Simulation summary

| formula | system | theory | remark | result |
|---|---|---|---|---|
| the reaction 2 MoCl4(g) + 2 N2H4(g) → Mo2N(s) + 3/2 N2(g) + 8 HCl(g) | - | RPBE//rev-vdW-DF2 | this method missed its lab check, putting depositions too far uphill | electronic contribution to the reaction energy 0.14 eV; Gibbs free energy change at 200 °C for gaseous reactants and products each at 1 bar -3.98 eV; Gibbs free energy change at 300 °C for gaseous reactants and products each at 1 bar -4.64 eV; Gibbs free energy change at 400 °C for gaseous reactants and products each at 1 bar -5.32 eV |
| aqueous conversion of [Fe(C2H7NO)(OH)(H2O)2]⁺ (distorted trigonal bipyramidal, quintet, ligand bound by 1 alcohol OH and 1 amine N, protonated at coordinated alcohol O) to [Fe(C2H7NO)(OH)(H2O)4]⁺ (octahedral, quintet, ligand bound by 1 amine N, protonated at alcohol O) | balanced by liquid water; ligand, in any protonation state: ethanolamine | PBE0-D3(BJ)/SMD//B3LYP-D4 with no outer waters | not checked against measurements | standard free energy change ΔG° at 25 °C 7.4 kJ/mol |
| gaseous IrO(CH2CHCH2)(CO)2 | - | ωB97X-D3(BJ) | - | dipole moment 2.85 D |
| 4H-silicon carbide | Ti at the Si position next to As at the Si position, 4H polytype, charge 0, spin 1/2, on the hexagonal site of Si and the quasi-cubic site of Si, about Cs symmetry, nucleus: Si with 4 C at 1.83 to 1.90 Å, 3.11 Å from the atom with the most spin, mean of 2 alike | DD-PBE0 on HSE06 geometries | rough, as it's sensitive to the k-mesh; the isotropic part lacks core polarization | isotropic hyperfine constant a(²⁹Si) -22.5 MHz; ²⁹Si anisotropic hyperfine parameter b (with A∥ = a + 2b) -1.18 MHz |